Simulation summary

compound & space group & system & functional & remark & result \\
\hline
Mn2GaC MAX phase & P6_3/mmc, No. 194 & - & rSCAN & doubtful: it includes the strain energy of another functional's geometry & enthalpy of formation -0.22 eV atom⁻¹ \\
La3O4I & P4/mmm, No. 123 & - & PBEsol & - & Hill shear modulus 29.07 GPa; Young's modulus (Voigt–Reuss–Hill average) 74.70 GPa; c11 149.4 GPa; c12 52.67 GPa; c13 25.91 GPa \\
Ca4BiS2I & I4/mmm, No. 139 & - & r²SCAN & without LO-TO splitting & highest Γ-point phonon frequency 232 cm-1 \\
La2ZrScGe2 & Immm & at 2 GPa & r2SCAN+D3(BJ)-ATM & - & volume 24.7 Å³ per atom \\
Au3TeSe3Br & R3m, No. 160 & - & SCAN & - & computed band-gap energy 0.72 eV \\
CaNiGeSi2 & I4mm, No. 107 & - & HSE06 & doubtful: it includes the strain energy of another functional's geometry & enthalpy of formation -0.45 eV atom⁻¹ \\
KNaLiAs & R3m, No. 160 & - & MACE-MPA-0 (machine-learned potential) & - & enthalpy of formation -0.45 eV atom⁻¹ \\
MgCd5S6 & Cm, No. 8 & under biaxial strain of -2.4% in the (010) plane & PBEsol & - & computed band-gap energy 1.30 eV \\
LuScZnIn & I4/mmm & - & PBEsol & - & enthalpy of formation -0.42 eV atom⁻¹ \\
Al2PSb & P3m1 & +2% biaxial strain in the (0001) plane & PET-OMAD-S (machine-learned potential) & - & elastic strain energy 7.438 meV/atom; ⟨σ∥⟩ (tension positive) 2.392 GPa \\
stannite-type Cu2MnSnSe4 & - & under biaxial strain of +2% in the (001) plane & r²SCAN & - & out-of-plane strain ε⊥ for the (001) orientation -2.582 % \\
CaMn2O8 & P-3m1, No. 164 & - & DD-RSH-CAM & - & computed band-gap energy 4.55 eV \\
HfTi4Mn & C2/m, No. 12 & under biaxial strain of -2.4% in the (001) plane & HSE06 & - & computed band-gap energy 0.00 eV \\
Cs2Li2ThO4 & C2/m, No. 12 & - & r²SCAN & - & enthalpy of formation -2.47 eV atom⁻¹ \\
Hg2SbI2 & P-1, No. 2 & - & rVV10 & doubtful & electron band mass 0.33 m_e \\
zinc blende HgSe & F-43m, No. 216 & under biaxial strain of -1% in the (110) plane & PBEsol & - & softest optical mode frequency at q = 0 (negative if unstable) 125.8 cm-1 \\
ordered Rb0.75K0.25H & Pm-3m, No. 221 & - & r2SCAN+D3(BJ) & - & electron band mass 0.52 m_e \\
Li2InAlS2Se2 & P1, No. 1 & - & HSE06 & - & ρ_calc 3.420 g/cm3; mean distance to the closest neighbouring atom 2.368 Å; lattice constant a 5.783 Å; lattice parameter b 5.786 Å; c-axis length 6.795 Å; avg. NN distance at the Li site (4 neighbors) 2.502 Å \\
HfZrTa2Si2 & I4mm & - & PET-OMAD-S (machine-learned potential) & without LO-TO splitting & highest Γ-point phonon frequency 352 cm-1 \\
InVO2 & R-3m & +4.5% shear strain between [0001] and [1-100] & r²SCAN & - & mean distance to the closest neighbouring atom 2.087 Å; shortest O–X distance (X in the first shell) 2.011 Å; maximum distance from O to its first-shell neighbors 2.020 Å \\
AcLaTl2S4 & P2/m, No. 10 & - & HSE06 & - & mean interatomic distance between sulfur and its 6 nearest neighbouring atoms 3.136 Å \\
LaGdGa2Al6 & Amm2, No. 38 & - & HSE06 & - & Poisson's ratio (Voigt–Reuss–Hill average) 0.352; aggregate compressional wave velocity VP 4.738 km/s; polycrystalline shear wave velocity 2.266 km/s; Debye temperature ΘD from the average sound velocity 278.6 K \\
half-Heusler LiInGe & F-43m, No. 216 & - & OFR2 & - & computed band-gap energy 0.00 eV \\
B5PAs3Sb & R3m & - & GFN1-xTB (tight binding) & - & Hill shear modulus 117.3 GPa; Young's modulus (Voigt–Reuss–Hill average) 279.7 GPa; c11 324.2 GPa; c12 71.53 GPa; c13 57.23 GPa; c33 341.7 GPa \\
BeCdGe2P4 & I-4, No. 82 & - & PBEsol & doubtful & average high-frequency dielectric constant 12.03; directionally averaged long-wavelength refractive index 3.469 \\
CaZn3Al & I4mm & on the lattice of SrZn3Al & PBEsol & - & ρλ along the c-axis 10.69 10⁻¹⁶ Ω m² \\
ZnCo3Ge2 & P6/mmm, No. 191 & - & LDA & - & magnetic moment per atom 0.13 μB/atom \\
Re3Ga & Fm-3m & - & LDA & - & density of states within about 0.2 eV of the Fermi energy 0.875 states/eV per atom; Hill shear modulus 75.15 GPa; Young's modulus (Voigt–Reuss–Hill average) 209.6 GPa; c11 377.9 GPa; c12 307.1 GPa; c44 123.7 GPa \\
KFeF6 & R-3m & - & HSE06 & - & volume 14.9 Å³ per atom \\
GaPO2S2 & P1, No. 1 & - & WC & - & volume 18.4 Å³ per atom \\
V2MoN3 & R32, No. 155 & - & vdW-DF-cx & - & density of states within about 0.4 eV of the Fermi energy 0.407 states/eV per atom \\
AuCdI3 & C2/m & - & optB86b-vdW & - & computed minimum direct energy gap 1.014 eV \\